DFT results

According to WC, the (11-20) face of Zn₂HgMgO₄ (space group P3m1) (6.7 Å film) has a computed energy band gap of 1.1 eV.
According to DFT (LDA), the (110) face of SnHgTi₂ (space group Pmmm) (9.7 Å film) has a density of states N(E) averaged over approximately E_F ± 0.2 eV of 1.034 states/eV per atom.
At the SevenNet-l3i5 (machine-learned potential) level, TiGe2O6 (space group C2/c) shows a volume of 13 Å3/atom.
According to DFT (LDA), a thin film exposing the (110) face of hafnium(IV) carbide (HfC) (about 10 Å thick, with S for the outermost C) (remark: doubtful) has an electronic density of states at the Fermi level N(E_F) of 0.426 states/eV per atom.